Computed values

r²SCAN+rVV10 gives Pb7HfSn8Te16 (C2/m) a shear modulus of 17 GPa and a Young's modulus of 45 GPa.

r²SCAN predicts that monoclinic CuSc2Ge (#11) has a shear modulus of 54 GPa and a Young's modulus of 136 GPa.

r²SCAN gives cubic Bi2Pt3Se2 (#199) a shear modulus of 15 GPa and a Young's modulus of 41 GPa.

r²SCAN+rVV10 gives V3Sb4 (C2/m) a shear modulus of 57 GPa and a Young's modulus of 140 GPa.